Calculated properties

1. Ta8W (space group I4/mmm): r²SCAN a-axis lattice constant 9.881 Å, lattice parameter c 3.278 Å
2. Pt3In (space group P63/mmc): r²SCAN a-axis lattice constant 5.703 Å, lattice parameter c 4.617 Å
3. Ca1 In3 Pd4 Sr2 (space group C222), potassium-on-strontium substitution, 1 out of 6: r²SCAN a-axis lattice constant 6.691 Å, unit-cell edge length b 6.702 Å, lattice parameter c 10.93 Å, avg. dopant–NN distance (17 neighbors) 3.631 Å, per-atom volume change ΔV/V_0 0.115 %
4. Ag3 Al1 Au4 (space group P4/mmm): r²SCAN a-axis lattice constant 2.988 Å, lattice parameter c 15.29 Å
5. cotunnite-type MnF2 (space group Pnma): r²SCAN (remark: not the ground state) a-axis lattice constant 5.550 Å, unit-cell edge length b 3.464 Å, lattice parameter c 6.709 Å
6. ordered Hf₀.₆Ti₀.₄N (space group I4/mmm): r²SCAN a-axis lattice constant 3.128 Å, lattice parameter c 22.26 Å
7. ordered LiBr₀.₅I₀.₅ (space group Cm), selenium-on-bromine substitution (site 1 of 2), 1 out of 12: HSE a-axis lattice constant 14.46 Å, unit-cell edge length b 4.373 Å, lattice parameter c 7.429 Å, avg. dopant–NN distance (4 neighbors) 2.607 Å, per-atom volume change ΔV/V_0 0.023 %
8. cubic Laves phase TaCr₂, magnesium-on-tantalum substitution, 1 out of 8: r²SCAN a-axis lattice constant 6.887 Å, avg. dopant–NN distance (16 neighbors) 2.875 Å, per-atom volume change ΔV/V_0 -0.268 %
9. C7 Ge1 Si7 Sn1 (space group R3m), arsenic-on-carbon substitution (site 4 of 7), doped with 3.57% arsenic: r²SCAN a-axis lattice constant 3.227 Å, lattice parameter c 65.34 Å, avg. dopant–NN distance (4 neighbors) 2.243 Å, per-atom volume change ΔV/V_0 2.370 %
10. Pt4 Ta1 Zn3 (space group P4/mmm), gallium-on-zinc substitution (site 2 of 2), doped with 8.33% gallium: r²SCAN (remark: doubtful: the k-mesh, or the interpolation on it, may be too coarse) a-axis lattice constant 2.840 Å, lattice parameter c 14.59 Å
11. ZrTaO4 (space group P-1), V substituting for Zr, 1 in 6: r²SCAN a-axis lattice constant 4.812 Å, unit-cell edge length b 5.755 Å, lattice parameter c 5.765 Å, avg. dopant–NN distance (6 neighbors) 2.134 Å, per-atom volume change ΔV/V_0 -1.203 %
12. Ge1 Si4 Sn1 (space group P3m1), phosphorus-on-silicon substitution (site 6 of 8), doped with 4.17% phosphorus: r²SCAN a-axis lattice constant 4.014 Å, lattice parameter c 19.56 Å, avg. dopant–NN distance (4 neighbors) 2.488 Å, per-atom volume change ΔV/V_0 -0.163 %